perovskite-phase LaLuO₃, (111) film at 0% biaxial strain, space group Pnma, pseudocubic axes a ≤ b ≤ c / DFT (LDA) (remark: the same calculation in PBEsol on the r2SCAN+rVV10 structure missed its lab check) / a-axis high-frequency permittivity ε∞: 4.74 / bb component of the electronic dielectric tensor: 4.74 / ε∞ (E ∥ c): 4.53
perovskite (BaZrO₃)_8 containing 1 substitutional C at Zr positions, stress-free, space group Cm, pseudocubic axes a ≤ b ≤ c / DFT-PBEsol (remark: the same calculation in PBEsol on the r2SCAN+rVV10 structure missed its lab check) / a-axis high-frequency permittivity ε∞: 4.62 / bb component of the electronic dielectric tensor: 4.65 / ε∞ (E ∥ c): 4.65
anatase TiO₂ co-doped with 1 Mg and 2 Sb on Ti sites per 16 formula units, lowest-energy config. found, stress σ = 0, s.g. C2, ideal anatase axes a ≤ b / DFT (LDA) (remark: the same calculation in PBEsol on the r2SCAN+rVV10 structure missed its lab check) / a-axis high-frequency permittivity ε∞: 6.03 / bb component of the electronic dielectric tensor: 6.03 / ε∞ (E ∥ c): 5.72
a (111) superlattice of perovskite BaTiO3 and CaTiO3, 1 and 1 cation planes in turn, stress-free, space group R3, pseudocubic axes a ≤ b ≤ c / DFT (LDA) (remark: the same calculation in PBEsol on the r2SCAN+rVV10 structure missed its lab check) / a-axis high-frequency permittivity ε∞: 6.03 / bb component of the electronic dielectric tensor: 6.03 / ε∞ (E ∥ c): 6.03
perovskite (SrZrO₃)_8 containing 1 substitutional Mg at Sr positions, unstressed, Pm symmetry, axes ordered a ≤ b ≤ c (pseudocubic) / DFT (LDA) (remark: the same calculation in PBEsol on the r2SCAN+rVV10 structure missed its lab check) / a-axis high-frequency permittivity ε∞: 4.66 / bb component of the electronic dielectric tensor: 4.59 / ε∞ (E ∥ c): 4.59
MgO/BeO superlattice (rock salt, (111) orientation), space group P21/m, 4 then 2 cation planes repeated, stress-free, pseudocubic axes c ≥ b ≥ a / DFT (LDA) (remark: the same calculation in PBEsol on the r2SCAN+rVV10 structure missed its lab check) / a-axis high-frequency permittivity ε∞: 3.05 / bb component of the electronic dielectric tensor: 3.05 / ε∞ (E ∥ c): 3.05
perovskite SrZrO3 with 1 Zn for Zr and 2 Nb for Zr in 8 formula units, lowest arrangement found, stress-free, space group P-1, pseudocubic axes a ≤ b ≤ c / DFT-PBEsol (remark: the same calculation in PBEsol on the r2SCAN+rVV10 structure missed its lab check) / a-axis high-frequency permittivity ε∞: 4.85 / bb component of the electronic dielectric tensor: 4.81 / ε∞ (E ∥ c): 4.83
TiO₂ (anatase, 16 f.u.) with Sc on 1 of the Ti sites and 1 Li in interstitial positions, most stable arrangement identified, unstressed, Pmm2 (No. 25), ideal anatase frame with a ≤ b / DFT (LDA) (remark: the same calculation in PBEsol on the r2SCAN+rVV10 structure missed its lab check) / a-axis high-frequency permittivity ε∞: 6.67 / bb component of the electronic dielectric tensor: 6.61 / ε∞ (E ∥ c): 6.06
rock-salt MgO with 2 Nb and 6 Li on Mg sites in a 16-formula-unit supercell, lowest arrangement found, stress-free, space group Fmmm, pseudocubic axes a ≤ b ≤ c / PBEsol on r²SCAN+rVV10 geometries (remark: this method missed its lab check) / a-axis high-frequency permittivity ε∞: 3.71 / bb component of the electronic dielectric tensor: 3.66 / ε∞ (E ∥ c): 3.66
perovskite SrHfO3 with 2 In for Hf and 1 O vacancy in 8 formula units, lowest arrangement found, stress-free, space group Pm, pseudocubic axes a ≤ b ≤ c / PBEsol on r²SCAN+rVV10 geometries (remark: this method missed its lab check) / a-axis high-frequency permittivity ε∞: 4.29 / bb component of the electronic dielectric tensor: 4.50 / ε∞ (E ∥ c): 4.50
Al/Mo co-substituted rutile TiO₂ (2 Al and 1 Mo per 8 f.u., each replacing one Ti), lowest-energy config. found, stress = 0, SG C2, ideal rutile axes, a ≤ b / DFT-PBEsol (remark: the same calculation in PBEsol on the r2SCAN+rVV10 structure missed its lab check; functionals give different space groups) / a-axis high-frequency permittivity ε∞: 6.27 / bb component of the electronic dielectric tensor: 6.27 / ε∞ (E ∥ c): 7.12
SrTiO₃ in the perovskite structure with 4 Ba and 4 Hf substituting for Sr and Ti, respectively, per 8 f.u., single quasirandom supercell relaxed to zero stress, Cc, pseudocubic axes ordered a ≤ b ≤ c / DFT-PBEsol (remark: the same calculation in PBEsol on the r2SCAN+rVV10 structure missed its lab check) / a-axis high-frequency permittivity ε∞: 5.18 / bb component of the electronic dielectric tensor: 5.16 / ε∞ (E ∥ c): 5.16
rock-salt MgO with 1 Ge for Mg and 1 Mg vacancy in 16 formula units, lowest arrangement found, stress-free, space group I4/mmm, pseudocubic axes a ≤ b ≤ c / PBEsol on r²SCAN+rVV10 geometries (remark: this method missed its lab check) / a-axis high-frequency permittivity ε∞: 3.22 / bb component of the electronic dielectric tensor: 3.22 / ε∞ (E ∥ c): 3.19